Se₅V, two-dimensional (2D) nanosheet
functional: r²SCAN
unit-cell edge length a: 3.585 Å
lattice parameter b: 12.05 Å
thickness t measured between outermost atomic centres: 4.842 Å

Ti2V2CN3 (R-3m), B substituting for N (next to 6 V), 1 in 12
functional: r²SCAN
unit-cell edge length a: 2.976 Å
cell length c: 28.98 Å
average distance from the impurity site to the 6 nearest atoms: 2.022 Å
relative variation of the volume per atom: 0.884 %

Hf₃N₆Ti₂V (P3m1, No. 156), substitutional Mo impurity at the vanadium site, 1-in-4 replacement
functional: GGA-PBEsol
unit-cell edge length a: 3.084 Å
cell length c: 15.00 Å
average distance from the impurity site to the 6 nearest atoms: 2.163 Å
relative variation of the volume per atom: 0.685 %

NbS₃TeW (Pmm2, No. 25), substitutional Fe impurity at the W site (6-fold site), Fe doping level: 25%
functional: r²SCAN+rVV10
unit-cell edge length a: 3.340 Å
lattice parameter b: 12.92 Å
cell length c: 5.758 Å
average distance from the impurity site to the 6 nearest atoms: 2.362 Å
relative variation of the volume per atom: -0.595 %